{"compound": "CTe₂", "space_group": "P4₂/mnm", "method": "r2SCAN+D3(BJ)", "ρ_calc [g/cm³]": 4.061, "average nearest-neighbour interatomic distance [angstrom]": 1.905, "a-axis length [angstrom]": 6.879, "lattice constant c [angstrom]": 4.618, "mean first-shell distance at the Te site [angstrom]": 1.905}
{"compound": "Cu2Co2In3Sn", "space_group": "Pmm2", "system": "on the lattice of Cu2Au2In3Sn", "method": "DFT (LDA)", "net magnetization [μB/atom]": 0.3}
{"compound": "Ta₇W", "space_group": "R3̄m", "method": "optB88-vdW", "cell volume per atom [Å3/atom]": 18}
{"compound": "RbGeTe₂", "space_group": "I4/mcm", "method": "DFT-PBEsol", "E_f [eV atom⁻¹]": -0.5}
{"compound": "PuSb", "space_group": "Fm3̄m", "method": "TM", "average DOS within approximately ±0.2 eV of the Fermi level [states/eV per atom]": 2.296, "mean carrier speed at the Fermi energy [10⁵ m/s]": 0.967, "spin polarisation in the vicinity of the Fermi level [%]": 96.37, "maximum site-projected spin moment [μ_B]": 4.988, "relative energy vs. the Pm3̄m polymorph [meV per atom]": 21.03, "experimental value": "ordered moment 0.63 μB (for Pu)"}
{"compound": "Sr2NiO3F", "space_group": "P4/nmm", "method": "PET-OMat-S (machine-learned potential)", "C44 [GPa]": 41.62, "Hill-averaged Poisson ratio": 0.285, "isotropic aggregate VP [km/s]": 5.452, "S-wave velocity of the polycrystalline material [km/s]": 2.988, "Debye temperature (elastic) [K]": 411.8}
{"compound": "La2Ni3ZnSb4", "space_group": "P-4m2", "method": "DFT-PBEsol", "cell volume per atom [Å3/atom]": 20}
{"compound": "Ca2PtAu", "space_group": "Amm2", "system": "+2.4% uniaxial strain along [100]", "method": "DFT-PBEsol", "cell volume per atom [Å3/atom]": 23}